First-principles data

Within HSE06 hybrid DFT, β-Ge3N4 (space group P63/m) (remark: doubtful) is found to have a directionally averaged hole effective mass (harmonic mean) of 6.244 m_e. alpha-cristobalite silica (+4.5% shear deformation between [001] and [110]) was studied in PBEsol+D3, where its directionally averaged hole effective mass (harmonic mean) equals 1.642 m_e. InAlWO6 (space group P-31c) was studied in DFT-LDA, where its directionally averaged hole effective mass (harmonic mean) equals 1.733 m_e. Al7P2Bi3Sb2 (space group Cm) was studied in OFR2, where its directionally averaged hole effective mass (harmonic mean) equals 0.251 m_e. barium chromate (BaCrO4) (space group I4_1/a) (pressure: 5 GPa) was studied in mTASK, where its directionally averaged hole effective mass (harmonic mean) equals 2.248 m_e. Cd3Zn4Te7 (space group Cm) was studied in DFT-LDA, where its directionally averaged hole effective mass (harmonic mean) equals 0.141 m_e. Within DFT (PBEsol), Ba3SnS4 (space group Pmm2) is found to have a directionally averaged hole effective mass (harmonic mean) of 0.459 m_e, a VRH shear modulus G of 19.40 GPa, a modulus of elasticity (Hill average) of 50.46 GPa, a Poisson's ratio (Hill) of 0.300 and a longitudinal acoustic velocity (polycrystalline average) of 3.867 km/s. krypton (Kr) (space group Fm-3m) (pressure: 1 GPa) was studied in r2SCAN+D3(BJ) (remark: doubtful), where its directionally averaged hole effective mass (harmonic mean) equals 1.536 m_e.